Computed values

DFT-r2SCAN gives interstitial Ar in zinc-blende GaP [F-43m] (in the lowest form on its migration path) (remark: not checked against measurements) an elastic dipole P at charge 0, with Pij = P δij (positive for expansion of the host) of 15.3 eV. DFT-r2SCAN gives a vanadium-on-aluminum substitution in aluminum arsenide (in its lowest form at each charge) (remark: not checked against measurements) an elastic dipole P at charge 0, with Pij = P δij (positive for expansion of the host) of 1.0 eV. DFT-r2SCAN predicts that a beryllium-on-boron substitution (Be_{B}) in cubic boron arsenide [F-43m] (in its lowest form at each charge) (remark: not checked against measurements) has a triply degenerate eigenvalue of the elastic dipole tensor (q = -1, EF = Ev, > 0 for dilatation of the crystal) of 4.8 eV.